Calculated properties

At the r2SCAN+U level, CaNiO3 [R-3c, No. 167] shows an unscreened Drude plasma energy of 1.08 eV, a minimum unscreened ħω_p over polarizations of 1.01 eV, a lowest plasmon excitation energy of 4.38 eV, a width of the transparency window above the plasmon of 0.00 eV, a solar absorptance αs (opaque) of 56 % and a T_vis of a 10 nm film of 44 %. At the GW (G0W0@r2SCAN) level, Mg3O4Zn [Pm-3m, No. 221] shows a theoretical energy gap of 5.11 eV. At the r²SCAN level, Ca4N8Nb3Zr [R-3m, No. 166] shows a λ_dip (reflectance) of 710 nm and a reflectance at the dip of 9 %. At the r²SCAN level, Ag2Ba6NPd [P21/c, No. 14] shows an unscreened plasma frequency of 1.63 eV, an rms Fermi velocity ⟨v_F²⟩^(1/2) of 2.25 ×10⁵ m/s, an electrical resistivity times electron MFP of 44.9 ×10⁻¹⁶ Ω m², a plasma frequency along the direction where it is lowest of 1.54 eV, a largest principal plasma frequency of 1.75 eV and a ρλ product along the best axis of 39.2 ×10⁻¹⁶ Ω m². At the r²SCAN level, Cu4MgZn3 [P4/mmm, No. 123] shows a 400–700 nm absorption cross section per volume of a sphere in water in the small-particle limit of 24 μm²/μm³ and a 700–1350 nm absorption cross section per volume of a sphere in water in the small-particle limit of 0.62 μm²/μm³. At the r²SCAN level, CsBiMo2O8 [P-3] shows an average electron effective mass of 3.00 m_0. According to r²SCAN, rock-salt TmAs [Fm-3m] has a CIE 1976 lightness of 67, a redness (a*) of 1, a b* of 2 and a metric chroma C*ab of 2. According to r2SCAN+rVV10, wurtzite indium monoantimonide [P63mc, No. 186] has a band gap pressure coefficient of 127 meV/GPa, a theoretical ∂Eg/∂(ln V) of -5.78 eV, a theoretical volume deformation potential of the minimum direct band gap of -5.78 eV and a bulk modulus (K) of 45.4 GPa. Measurements on InSb (F-43m) find a pressure slope of the gap of 150 meV/GPa (direct). Measurements on InSb (zincblende, F-43m) find a bulk modulus of 47 GPa. At the r²SCAN level, BaCuS3Y [P21/m, No. 11] shows a shear modulus of elasticity of 32.8 GPa, a Young's modulus E of 82.7 GPa, a Poisson's ratio σ of 0.26, a mass density of 4.40 g/cm^3, a bulk modulus (K) of 56.9 GPa and a universal anisotropy index A^U of 0.29. According to r²SCAN, Al8Ni3Y3 [C2/m, No. 12] has an unscreened plasma frequency of 2.93 eV, an rms Fermi velocity ⟨v_F²⟩^(1/2) of 3.78 ×10⁵ m/s, an electrical resistivity times electron MFP of 23.2 ×10⁻¹⁶ Ω m², a plasma frequency along the direction where it is lowest of 2.41 eV, a largest principal plasma frequency of 3.67 eV and a ρλ product along the best axis of 14.8 ×10⁻¹⁶ Ω m². At the r2SCAN+rVV10 level, Cs2HgS2 [Pbam] shows a cell volume per atom of 36.3 A^3/atom. According to r2SCAN+rVV10 shifted to the HSE06 gap, In3RbS5 [P2/m, No. 10] has a theoretical offset of the absorption onset above the band gap of 0.54 eV, a direct absorption edge (α = 10 μm⁻¹) of 3.61 eV, an α at 589 nm (direct transitions only) of 0.00 per μm and a theoretical maximum power conversion efficiency of a 0.5 μm thick solar cell from direct absorption of 9.2 %. According to r²SCAN, AlFe5Pt6 [Cmmm, No. 65] has an aluminum site moment of -0.05 Bohr magnetons. According to HSE06, dipotassium hexafluorostannate [P42/mnm, No. 136] has a theoretical energy gap of 7.85 eV. According to r²SCAN, Ca2Cu3ZnGe4 [P-4m2] has a ρλ along the worst axis of 24.0 ×10⁻¹⁶ Ω m². According to HSE06, Al2Br8Ti [Pnnm, No. 58] has a theoretical min. direct gap of 3.05 eV.